First-principles data

Crystal & Symmetry & System & Functional & Remark & Result \\
\hline
Ca2CrV2O9 & P2_1 & - & PBE+U & - & volume 13 Å³ per atom \\
ZrSnS2Se2 & - & two-dimensional crystal & hybrid DFT (HSE06) & doubtful: so small a gap may close between the k-points & computed VBM–CBM gap 0.0 eV \\
Sr2FeSn2O7 & P-42_1m & - & DFT (r2SCAN) & - & magnetic moment 0.0 μB per atom \\
Hf6CN3 & Pm & - & DFT (r2SCAN) & - & electronic density of states near the Fermi level (within about 0.2 eV) 0.375 states/eV per atom \\